{"formula": "amorphous In-Ga-Zn oxide (In:Ga:Zn = 1:3:6)", "case": "Zn atom (bonded to 4 O; to 5 O without the defect; 2.61 Å from the defect) at an O vacancy (charge 0; the missing O was bonded to 1 Ga and 3 Zn; nearest metals Zn at 1.5 Å, Ga at 2.2 Å, Zn at 2.4 Å, Zn at 2.6 Å and Ga at 3.1 Å)", "xc": "r2SCAN meta-GGA", "remark": "such values missed their lab check; a learned potential made the glass; it may ionize in a larger cell", "zinc-67 quadrupolar coupling C_Q [MHz]": 29.9, "EFG asymmetry parameter η": 0.35}
{"formula": "o-hafnium(IV) oxide", "sg": "Pca21", "case": "Ti at the Hf position complexed with Al at the Hf position (Ti_Hf–Al_Hf), charge 0, spin 1/2, about C1 symmetry, nucleus: O with 1 Ti at 1.84 Å and 2 Hf at 2.23 to 2.37 Å, 2.76 Å from the atom with the most spin", "xc": "HSE06 hybrid DFT", "remark": "a lower, rearranged state exists; the electron may be partly the host's own", "¹⁷O principal hyperfine coupling constant (smallest in magnitude) [MHz]": -1.18, "principal component of A(¹⁷O) with the second-largest magnitude [MHz]": -1.39, "oxygen-17 hyperfine interaction tensor eigenvalue farthest from zero [MHz]": -18.7, "core contribution to the ¹⁷O Fermi contact term [MHz]": 4.87}
{"formula": "SiF(OH)3 + H2O → Si(OH)4 + HF TS (protolysis, gas phase)", "case": "S = 0 pathway", "xc": "ωB97X-D3(BJ)", "H···F separation in the nascent bond [Å]": 1.34, "H–F Mayer bond order (forming bond)": 0.28}
{"formula": "NH3 adsorbed on Ir(211) precovered with 1.8 CH2CHCH2 per nm²", "case": "1.09 nm² cell", "xc": "rev-vdW-DF2", "shortest N–Ir bond length between adsorbate and surface [Å]": 2.15, "maximum N–H bond distance in the adsorbate [Å]": 1.03}